DFT results

| formula | case | functional | remark | energy of reaction (final minus initial state) [eV] |
|---|---|---|---|---|
| vacant N site near the interface of Si₃N₄ on both polar faces of Al₀.₂₅Ga₀.₇₅N | 2.3 Å into the amorphous Si3N4 from interface 2, the N face, (000-1), of Al0.25Ga0.75N against Si3N4, total charge +2, reaction: H in the N vacancy → the vacancy + H on a nearby anion | HSE06 | one path at one site in one model; not checked against measurements | 2.15 |
| dangling bond on a germanium atom with two Ge and one O nearest neighbors, in the vicinity of the GeO₂/Ge(001) interface | 0.9 Å into the Ge from interface 1, total charge 0, reaction: among the atoms of Ge-H + HCl, a step that breaks Ge-H and O-H and forms Ge-Cl and H-H | HSE06 | one path at one site in one model; the products have a lower arrangement; not checked against measurements | 1.06 |
| a Ga dangling bond (backed by two As and one O) near the interface of Al2O3 on cation-terminated In0.5Ga0.5As(001) | 0.5 Å into the In0.5Ga0.5As from interface 1, the upper cation-terminated (001) face of In0.5Ga0.5As against Al2O3, total charge 0, reaction: among the atoms of Ga• + HCl, a step that breaks As-In, In-O, O-Al and Cl-H and forms In-O, In-Cl, Ga-H and Al-O | r2SCAN | one path at one site in one model; an end point may not be fully relaxed; the reactants have a lower arrangement; not checked against measurements | -0.42 |
| near-interface As dangling bond back-bonded to three Ga atoms in HfO₂/GaAs(110) | 1.2 Å into the GaAs from interface 2, the lower (110) face of GaAs against HfO2, total charge 0, reaction: As• + NH3 → As-NH2 + H | r2SCAN+rVV10 | one path at one site in one model; the released atom ends up bonded, not free; not checked against measurements | 1.92 |